Computed values

TiMoGe$_4$, (110) slab, thickness ≈ 8 Å, indices referred to the ordered cell; DFT-LDA; work function 4.33 eV
CaPd3Si2 (Imm2); r2SCAN meta-GGA; density of states within about 0.4 eV of the Fermi level 0.343 states/eV per atom
orthorhombic Ti$_3$MoCo$_2$Si$_3$ (#38), Hf$_\text{Ti}$ center (site 2 of 2), 1 out of 12; r2SCAN meta-GGA; lattice constant a 3.458 Å; lattice constant b 10.79 Å; lattice constant c 6.564 Å; mean distance from the doped site to its 11 nearest neighbours 2.765 Å; change in volume per atom 0.977 %
monoclinic Zn$_2$Ge$_3$O$_8$(100) slab (#12), 4.8 Å thin film; HSE06 hybrid DFT; surface energy 0.52 J/m2
orthorhombic Cs$_2$CuMnI$_2$Cl$_4$ (#69); r2SCAN meta-GGA; net moment 0.40 μB/atom
MgNi2P2 (I4/mmm), (100) surface, 7.6 Å film; DFT-LDA; work function 4.66 eV
α-arsenic tritelluride, Co$_\text{Te}$ center (site 3 of 3), 1 out of 18; r²SCAN+rVV10 (remark: doubtful); substitution energy 1.90 eV
trigonal CsLiSnCl$_6$(11-20) slab (#149), 9.8 Å thin film; HSE06 hybrid DFT; electron affinity 4.48 eV
ordered W$_{0.75}$Mo$_{0.25}$C, (100) slab, film thickness ca. 7 Å, Miller–Bravais indices {11-20} in the underlying hexagonal lattice; GGA-PBEsol; lattice constant a 5.015 Å; lattice constant b 11.29 Å; mean distance to the nearest neighbour 2.108 Å; height between the outermost atoms 5.608 Å
rhombohedral SnGeSeTe(11-20) slab (#160), 8.4 Å thin film; WC (remark: doubtful: it includes the strain energy of another functional's geometry); surface energy 0.34 J/m2
tetragonal Sr$_4$MnSnO$_8$ (#123), P$_\text{O}$ center (next to 1 Sn), 1 out of 16; PBEsol+DMFT (remark: not the ground state); largest lasting moment of a d shell in the paramagnet 3.081 μB; largest instantaneous moment of a d shell 3.284 μB
RuNiCuAl2 (I4mm), (110) surface, 8.4 Å film; GGA-PBEsol; work function 4.86 eV